1. junction between HgxZn1−xS (x = 0.5) and Hg0.25Zn0.5Cd0.25S, coherently strained to (001)-oriented ZnSe: HSE06+SOC conduction band step from Hg0.5Zn0.5S to Hg0.25Zn0.5Cd0.25S 0.289 eV, valence band step from Hg0.25Zn0.5Cd0.25S to Hg0.5Zn0.5S 0.149 eV, calculated energy gap of Hg0.5Zn0.5S 1.580 eV, calculated energy gap of Hg0.25Zn0.5Cd0.25S 2.018 eV
2. junction between SrSnO3 and CaZrxHf1−xO3 (x = 0.75), coherently strained to (001)-oriented PbHf0.5Ti0.5O3: a dielectric-dependent hybrid+SOC (remark: this method failed a lab check: barrier for electrons) conduction band step from SrSnO3 to CaZr0.75Hf0.25O3 2.063 eV